| Crystal | Case | Method | Result |
|---|---|---|---|
| diamond cubic elemental silicon | B_Si-Zn_Si associate, C3v-symmetric defect, net charge -1 | RPBE at r2SCAN's lattice | mean bond length d_B–Si from the defect B to its 3 nearest Si atoms (64-atom host supercell, 1×1×1 k-mesh) 2.036 angstrom |
| 4H-carborundum | B_C-Cl_C associate, 4H, q = +2, Cs symmetry | PBEsol at r2SCAN's lattice | ⟨d(B–Si)⟩ over 3 Si neighbors of the defect B 1.892 angstrom |